Simulation summary

Q: What does hybrid DFT (HSE06) give for Cs2ScAlF4Cl4 (I4/mmm)?
A: The E_f is -2.88 eV per atom.

Task: estimate the PET-OMat-S (machine-learned potential) result for Fe9Al3O2 (P-3m1).
Answer: mean atomic volume 14.5 A^3/atom

Task: estimate the hybrid DFT (HSE06) result for Ti2Ag2ZnF14 (C2/m).
Answer: calculated density 4.198 g/cm^3, avg. NN distance r_NN 1.938 Å, unit-cell edge length a 8.796 Å, cell length b 6.488 Å, cell parameter along the c axis 8.913 Å and ∠(a, c) of the conventional cell 90.98 °

Task: estimate the DFT (PBEsol) result for Sc3RhCo2 (I4/mmm) (I4/mmm-ordered, unlike-pair fraction 67%).
Answer: density of states within about 0.4 eV of the Fermi energy 0.481 states/eV per atom, spin polarisation near the Fermi level 5.29 %, maximum atom-resolved spin moment 0.339 μ_B and energy difference ΔE with respect to the P4/mmm ordered configuration 6.114 meV/atom

Task: estimate the DFT (r2SCAN) result for BaPdS2 (Cmcm) ((001) in-plane biaxial strain of -1%) (remark: doubtful).
Answer: hole eff. mass (directional harmonic avg.) 1.191 mₑ

Q: What does SCAN give for TaSi3C4 (Amm2) (6 GPa)?
A: The density of states within about 0.2 eV of the Fermi energy is 0.232 states/eV per atom.

Task: estimate the DFT (r2SCAN) result for SrLiP (P63/mmc) (on the lattice of SrLiAs).
Answer: bulk modulus B 36 GPa

Task: estimate the GFN1-xTB (tight binding) result for VW3Se8 (Pmm2).
Answer: mean atomic volume 18.0 A^3/atom